Computed values

Crystal  Symmetry  Method  Remark  Static permittivity
CsNa$_2$P  Fm-3m, #225  GGA-PBEsol  doubtful  37.9
Ge$_2$N$_2$O  Imm2, #44  GGA-PBEsol  -  7.9